According to DFT (PBEsol), Sc4LiCu2Zn in R-3m has a bulk modulus B_0 of 76 GPa. At the r2SCAN meta-GGA level, SnSeO in P31 (+1% biaxial strain in the (0001) plane) shows a V/N of 26 Å^3/atom. At the r2SCAN meta-GGA level, Ba2Ru3O8 in C2/m (-2.4% biaxial strain in the (001) plane) shows a V/N of 14 Å^3/atom. According to LDA (VWN), Co2Al3 in P-3m1 has an electronic density of states near the Fermi level (within about 0.2 eV) of 0.780 states/eV per atom. At the r2SCAN meta-GGA level, MgAgGaSe3 in Cm shows an effective mass of electrons of 0.14 m₀. At the DFT-LDA level, KAlHfTiO6 in F-43m shows an electronic density of states near the Fermi level (within about 0.2 eV) of 0.379 states/eV per atom. At the PET-OMat-S (machine-learned potential) level, V3Cr3Ge2 in R32 shows a Voigt–Reuss–Hill shear modulus of 107.1 GPa, a Young's modulus (Voigt–Reuss–Hill average) of 273.3 GPa, an elastic constant C11 of 345.5 GPa, an elastic constant C12 of 132.1 GPa, an elastic constant C13 of 130.6 GPa and an elastic constant C33 of 348.2 GPa. At the LAK level, ZrRh in Cmmm shows an electronic density of states near the Fermi level (within about 0.2 eV) of 0.816 states/eV per atom and an average electron speed at the Fermi level of 4.641 10⁵ m/s. According to r2SCAN meta-GGA, HgZrF6 in P-31c has an effective mass of electrons of 0.85 m₀. At the HSE06+D3(BJ) level, ordered TiS1.25Te0.75 in P3m1 shows a computed E_g of 0.0 eV. According to N12-SX, ordered LiBa0.5Sr0.25Ca0.25P in C2/m has a computed min. direct gap of 1.645 eV. According to r2SCAN meta-GGA, Lu2AlSi2 in Immm has a formation energy of -0.7 eV per atom.